Simulation summary

Task: estimate the r2SCAN on r2SCAN+rVV10 geometries result for a Cl atom (bonded to Hf; one of 4 alike) of intact adsorbed HfCl4 on F/a-Al2O3 at 7.2 F atoms nm⁻² (0.90 nm⁻² coverage) (remark: one small patch, and a learned potential made the glass; the surface is metastable, as it has a lower form; at best metastable, as a reacted form is lower).
Answer: Bader charge of Cl (ground state) -0.61 e, Bader charge of Cl (with the core hole, counting its charge) 0.09 e, adsorbate's gain of Bader electrons with the core hole (which overstates the charge transfer) 0.12 and range of the initial-state Cl 2p3/2 shifts over the like atoms (highest less lowest) 0.45 eV

Task: estimate the r2SCAN on r2SCAN+rVV10 geometries result for a Cl atom (bonded to Al, and to Ir of the surface) of intact adsorbed AlMeCl2 on bare Ir(111) (coverage 0.98 per nm²).
Answer: Bader charge of Cl (ground state) -0.64 e, Bader charge of Cl (with the core hole, counting its charge) -0.06 e and adsorbate's gain of Bader electrons with the core hole (which overstates the charge transfer) 0.52